Computed values

DD-PBE0 on HSE06 geometries run on zincblende Si0.5Ge0.5, Cu at an interstitial site (Cu_i), an ordered alloy, charge 0, spin 1/2, about Td symmetry, nucleus: Ge with 4 Si at 2.40 to 2.43 Å and 1 Cu at 2.80 Å, 2.8 Å from the atom with the most spin, mean of 6 alike (remark: probably depends on the cell's size; the isotropic part lacks core polarization) finished: isotropic ⁷³Ge hyperfine coupling a = -12.2 MHz, axial ⁷³Ge hyperfine coupling b (A∥ = a + 2b) = -0.04 MHz